r²SCAN+rVV10 with HSE06 band edges run on monoclinic As2Se3 [P21/c], interstitial Mn (remark: a lower state may be missing; less sure for a partly filled d or f shell) finished: transition level above valence band (+2/0) = 1.26 eV, transition level below conduction band (+2/0) = 0.73 eV, transition level above valence band (0/-1) = 1.39 eV, transition level below conduction band (0/-1) = 0.61 eV
PBEsol on HSE06 geometries run on alpha-Al2O3 [R-3c], Ga on Al's site next to Mg on Al's site, charge 0, spin 1/2, about C1 symmetry, nucleus: O with 3 Al at 1.86 to 1.95 Å and 1 Ga at 2.08 Å, 2.54 Å from the atom with the most spin finished: isotropic ¹⁷O hyperfine coupling a = -4.17 MHz, axial ¹⁷O hyperfine coupling b (A∥ = a + 2b) = -9.54 MHz, quadrupole coupling eQVzz/h of ¹⁷O = 2.31 MHz, net spin on the atom (in its Voronoi cell) = 0.057 electrons